Simulation summary

1. polar orthorhombic (Pca21) ZrO2 with Yb on 6.25% of the cation sites and compensating vacancies on 1.56% of the O sites, zero stress, single Zr30Yb2O63 SQS, homogeneous polarization switching via Pbcm, O ions crossing the cation planes: HSE06 on r2SCAN+rVV10 geometries (remark: 4f levels left out) computed band gap (at the transition state) 4.6 eV
2. H3PO4-assisted hydrolysis of the Si–O bond in Si(CH3)(OH)2-OSi(OH)3 (a low-k organosilicate cluster model) in aqueous solution, 3 additional explicit water molecules, 1 M etchant, direct pathway without adduct formation: ωB97M-V/C-PCM//B3LYP-D4 (remark: this method missed its lab check) Gibbs energy barrier at 25 °C (largest rise from the reactants or any minimum reached first) 89.5 kJ/mol, log10 of the Eyring rate per bond in s⁻¹ (25 °C, 1 mol/L of etchant) -2.9
3. the product complex of the gas-phase ligand exchange Mo(CH2CHCH2)Cp(CO)2 + AlH3 → MoHCp(CO)2 + AlH2(CH2CHCH2), singlet: ωB97X-D3(BJ) Al-C distance (bond that the reaction forms) 1.97 Å, Al-C Mayer bond order (bond that the reaction forms) 1.06
4. Si, C_i, charge -1, spin 1/2, about Cs symmetry, nucleus: Si with 4 Si at 2.37 to 2.44 Å, 3.36 Å from the atom with the most spin: r2SCAN on HSE06 geometries net spin on the atom (in its Voronoi cell) 0.036 electrons
5. BAs (space group F-43m), in tension along [100], other stresses relaxed: r²SCAN transverse strain (along [010], at 30% tensile strain) -1.0 %, transverse strain (along [010], at 32.5% tensile strain) -1.0 %, transverse strain (along [010], at 35% tensile strain) -1.0 %, transverse strain (along [010], at 37.5% tensile strain) -1.4 %
6. the gas-phase dissociative ionization e⁻ + BMe(OMe)2 → B(OMe)2 + CH3⁺ + 2 e⁻: ωB97M-V//ωB97X-D3(BJ) (remark: not checked against measurements) thermochemical threshold energy at 0 K 14.33 eV
7. aqueous [YCl2(OH)(H2O)4], pentagonal bipyramidal, singlet: B3LYP-D4/C-PCM with no outer waters highest harmonic wavenumber 3903 cm-1
8. zinc-blende AlP (space group F-43m), As on Al's site, neutral: HSE06 (remark: from a small supercell, whose images affect the defect strongly) distance from As to P (the 4 nearest P) 2.49 Å, stretching force constant between As and P (the 4 nearest P) 4.1 eV/Å²
9. Σ5 (310)[001] symmetric tilt grain boundary in rock-salt TiN: r²SCAN shortest N-N distance 2.83 Å, shortest N-Ti distance 1.97 Å, shortest Ti-Ti distance 2.86 Å
10. antipolar orthorhombic (Pbca) ZrO2 with La on 6.25% of the cation sites and compensating vacancies on 1.56% of the O sites, with the dopants filling adjacent cation planes in turn, normal to the polar phase's c axis, stress-free, Zr30La2O63 cell: r2SCAN+rVV10 mean Bader charge of La 2.11 e, mean Bader charge of Zr 2.69 e, mean Bader charge of O -1.35 e
11. (101) surface of α-cristobalite SiO2 bearing 2.4 trimethylsiloxy and 2.4 OH groups per square nanometer, C atom (in C5H10O2; bonded to 2 O and C, and to C of the surface) of reacted tBuCOOH (turned into C6H13O2 (with CH3 from the slab, on Si)), adsorption density 0.61 nm⁻²: r2SCAN ΔSCF on r2SCAN+rVV10 geometries (remark: not checked against measurements; one of several forms of this termination; other products may be lower) core-level C 1s binding-energy shift (relative to C bonded to 2 O and C in gaseous tBuCOOH) -1.60 eV, initial-state part of the C 1s shift (relative to C bonded to 2 O and C in gaseous tBuCOOH) -0.14 eV, final-state (screening) part of the C 1s shift (relative to C bonded to 2 O and C in gaseous tBuCOOH) -1.46 eV
12. Σ11 (332)[1-10] symmetric tilt grain boundary in CsCl-type RhAl: r2SCAN + Landauer transport (remark: this method missed its lab check on pure metals' clean boundaries) specific resistance 3.57 fΩ m², mean electron reflection probability 60.1 %, Landauer conductance per area 0.1681 ×10¹⁵ S/m²
13. amorphous Al2O3 surface at a coverage of 7.2 OH per nm², O atom (in a molecule with no bond to the surface; bonded to H and O; accepting an H bond from O, donating an H bond to O; one of 2 alike) of intact adsorbed H2O2, adsorption density 0.90 nm⁻²: r2SCAN ΔSCF on r2SCAN+rVV10 geometries (remark: not checked against measurements; one small patch, and a learned potential made the glass; the surface is metastable, as it has a lower form; less sure, as electrons probably drifted into a level that the hole pulls down) core-level O 1s binding-energy shift (relative to O bonded to H and O in gaseous H2O2) -2.28 eV, final-state (screening) part of the O 1s shift (relative to O bonded to H and O in gaseous H2O2) -2.02 eV
14. reaction MoH2Cp2(g) + 4/3 (CH3)2NNH2(g) → Mo(s) + 2 cyclo[CH2CH2CH2CHCH](g) + 4/3 CH3NCH2(g) + 2/3 N2(g): ωB97M(2) with measured sublimation enthalpies (remark: the same calculation in ωB97M-V missed its lab check) reaction enthalpy at 298 K -1.83 eV
15. monoclinic HfO2, Br_O, at the 4e position with 3 Hf and 1 O nearest neighbours, average bond length 2.19 Å, under the growth conditions giving the lowest formation energy, Δμ(Br) = -1.93 eV, Δμ(O) = -5.57 eV vs. the elemental references: r2SCAN with HSE06 band edges (remark: not converged with the cell's size; not checked against measurements) formation energy with Fermi level at valence band top (charge +1) -0.58 eV, formation energy with Fermi level at valence band top (charge -1) 10.06 eV, formation energy with Fermi level in mid gap 2.26 eV
16. gaseous GeHEt3⁺, doublet, cation of: triethylgermane: ωB97X-D3(BJ) lowest Hirshfeld spin population on one ethyl ligand 0.05, highest Hirshfeld spin population on one ethyl ligand 0.69
17. Bi2Pd5 (space group C2/m, #12), r²SCAN geometry, b < c < a setting: r2SCAN + SOC product ρλ of resistivity and mean free path (constant mean free path, from the conductivity's mean over directions) 20.8 ×10⁻¹⁶ Ω m²
18. N_O in amorphous In-Ga-Zn-O (In:Ga:Zn = 2:3:1), O site with d(O–Ga) = 1.83 Å and d(O–In) = 2.01, 2.33 Å in the defect-free cell: HSE06 (relaxed in HSE06) (remark: a learned potential made the glass; not checked against measurements, and a related check on crystals missed; one site in one model) effective correlation energy U 0.26 eV
19. CaPdSn2 (space group Cmcm, #63), r²SCAN geometry, a < c < b setting: r2SCAN + SOC + Boltzmann transport with a constant mean free path (remark: the same calculation in r2SCAN missed its lab check) apparent carrier density from the size of the mean Hall coefficient at 295 K 3.99 ×10²² cm⁻³, Hall mobility at 295 K per nm of mean free path 0.855 cm²/(V s)
20. HfO4Zr (space group P-1, #2), Ti_Hf, atomically ordered alloy: HSE06 (remark: this charge state isn't settled) distance from the Ti atom to its nearest neighbour, O (charge -2) 2.14 Å, displacement of the Ti atom from the lattice site (charge -2) 0.05 Å
21. gaseous SiF(OMe)⁺, doublet, cation of: fluoro(methoxo)silicon: ωB97X-D3(BJ) Si-F distance 1.550 Å, Si-O distance 1.549 Å, F-Si-O angle 119 degrees
22. gaseous PtF6, name: platinum hexafluoride: r2SCAN-D4//ωB97X-D3(BJ) (remark: the singlet is spin-contaminated, so the true gap is probably about twice this) electronic energy of the singlet relative to the triplet 0.14 eV
23. bare Co(0001), inhibitor layer of butanal (bound by butanal → C4H7O* + ½ H2), 1.47 nm² cell: RPBE//r2SCAN+rVV10 (remark: r2SCAN+rVV10 missed its lab check on layers' densities and losses) saturation coverage (until sites run out or further molecules gain over 0.6 eV less than the first) 4.8 molecules per nm²
24. GaInO4Zn (space group P2/m, #10), F_i–Li_Zn complex, ordered cations, ground-state configuration in each charge state: DD-r2SCAN (remark: the supercell may bias an open shell's anisotropy; not checked against measurements) slope of the formation energy with tensile biaxial strain in the (001) plane (charge -1, Fermi level at the valence band top) -238 meV/%, slope of the formation energy with tensile strain under uniaxial stress along [100] (charge -1, Fermi level at the valence band top) -64 meV/%
25. conversion of adsorbed CH2CH and adsorbed oxygen into adsorbed CH2C and adsorbed OH on Ir(211): RPBE//rev-vdW-DF2 (remark: not checked against measurements) reaction energy (each species adsorbed separately) 0.20 eV
26. AlCV2 (space group P63/mmc, #194), Al vacancy (Va_Al) diffusion, self-diffusion: PBEsol on r2SCAN geometries (remark: the same calculation in r2SCAN missed its lab check; diffusion in real samples may be far faster) activation energy of diffusion with equilibrium vacancies (against bulk Al) 3.72 eV
27. C impurity at the bcc W Σ9 (114)[1-10] symmetric tilt GB, interstitial solute, 4.69×10¹⁴ atoms/cm²: PBEsol + Landauer transport (remark: the same calculation in r2SCAN missed its lab check on pure metals' clean boundaries; the functionals differ widely on the added resistance; may not be converged) specific resistance added to the clean boundary's 0.28 fΩ m², specific resistance 1.51 fΩ m², mean electron reflection probability 58.9 %, Landauer conductance per area 0.3901 ×10¹⁵ S/m²
28. antipolar orthorhombic (Pbca) ZrO2 with Er on 6.25% of the cation sites and compensating vacancies on 1.56% of the O sites, stress-free, one quasi-random Zr30Er2O63 cell: HSE06 on r2SCAN+rVV10 geometries (remark: not checked against measurements) energy relative to the polar Pca21 phase -3.0 meV per formula unit
29. monocation [Zn(C6H5O)(H2O)5]⁺ in water solution, octahedral, singlet, ligand bound by 1 phenolic O; ligand, in any protonation state: phenolate: ωB97M-V/SMD//B3LYP-D4 with no outer waters intrinsic atomic orbital charge on Zn 1.57 e, intrinsic atomic orbital charge on the phenolate ligand -0.87 e, mean intrinsic atomic orbital charge per water ligand 0.06 e, intrinsic atomic orbital charge on the most positive H 0.432 e
30. alpha-Ga2O3 (space group R-3c, #167), Ti_i: r2SCAN with HSE06 band edges (remark: a lower state may be missing; a further charge may be stable) lowest stable charge 0.00 e
31. Li3Tl (space group Fm-3m, #225): r2SCAN + Boltzmann transport with electron-phonon scattering (remark: this method missed its lab check on Hall coefficients for a constant mean free path) ordinary weak-field Hall coefficient at 295 K (negative if electron-like) 1.89 ×10⁻¹⁰ m³/C, phonon-limited Hall mobility at 295 K 12 cm²/(V s)
32. hydrogen-decorated oxygen vacancy close to the a-Al2O3/bixbyite-In2O3(001) interface, a-Al2O3 side of interface 1, d = 1.2 Å: r²SCAN (remark: one site in one model; a lower structure may be missing; the passivant doesn't stay bonded at the defect; includes a wider rearrangement of the stack; its depth differs with its charge; not checked against measurements) binding energy (positive if bound) relative to a free H atom (Fermi level at the VBM of bixbyite In2O3) 5.00 eV, binding energy (positive if bound) relative to a free H atom (Fermi level at mid-gap of bixbyite In2O3) 4.16 eV, binding energy (positive if bound) relative to a free H atom (Fermi level at the CBM of bixbyite In2O3) 3.33 eV